According to HSE06+D3(BJ), H$_2$Mg$_2$O$_3$ [P$\bar{3}$m1] has a computed largest gap near E$_F$ of 5.976 eV and a computed HOMO-LUMO gap of 5.976 eV. According to r2SCAN+D3(BJ)-ATM, germanium dioxide [P1] has a computed bandgap energy of 4.45 eV. In experiments on GeO2 (rutile, P42/mnm), the band gap is 4.68 eV. At the hybrid DFT (HSE06) level, a beta-mercury sulfide(110) slab [F$\bar{4}$3m] (8.3 Å film) shows an ionization energy of 6.13 eV. When HgS (phase not stated) is measured, the ionisation energy is 5.9 eV (photoelectric threshold). At the DFT-PBEsol level, the (001) surface of PtPdSe2S2 [P21/c] (5.6 Å film) shows a computed direct gap E$_g$,dir of 0.790 eV. According to r2SCAN+D3(BJ), an indium-on-germanium substitution (next to 6 Se) in GeSSe [P$\bar{3}$m1] (7.14% In) has a cell length a of 3.509 Å, a c of 12.11 Å, a ⟨d⟩ from the doped site to its 6 NNs of 2.673 Å and a relative variation of the volume per atom of 1.159 %. According to DFT (r2SCAN), a neutral B interstitial in hcp Au [P63/mmc] (36-atom cell, from the pure elements) (remark: doubtful) has a formation energy of 1.61 eV. According to HSE06@PBE, neutral antisite mercury on the cadmium sublattice in CdHg$_2$Te$_3$ [C2] (under -1.2% of biaxial strain in the (001) plane (on the ordered crystal's own axes), 24-atom cell) has a computed largest gap near E$_F$ of 1.023 eV and a computed HOMO-LUMO gap of 1.023 eV. According to PET-OMat-S (machine-learned potential), Co$_2$NiRuSi$_8$ [P2/m] has a ΔE$_f$ of -0.39 eV per atom.